DFT results

Calculations on an O atom (bonded to 2 Ga and 1 Zn; 3.87 Å from the defect) at an O vacancy holding one H (charge -1; as H on metal; the missing O was bonded to 1 Ga and 2 Zn; nearest metals Zn at 1.6 Å, Ga at 1.7 Å, Zn at 2.1 Å, Zn at 2.8 Å and Zn at 3.7 Å) in low-density a-InGaZnO4 (ρ = 5.24 g/cm³) with r2SCAN (remark: such values missed their lab check; a learned potential made the glass; it may ionize in a larger cell; metals trap two of the electrons, and in HSE06 such forms are almost never as stable as charge +1) yield a quadrupole coupling C_Q of ¹⁷O of -4.78 MHz and a field-gradient asymmetry η of 0.74.